[HSE06 hybrid DFT] monoclinic NaLiCdI₄ (P2/m) (remark: doubtful: it includes the strain energy of another functional's geometry): enthalpy of mixing ΔH_mix from the Cmmm end members Na₂CdI₄ and Li₂CdI₄ = -0.601 meV atom⁻¹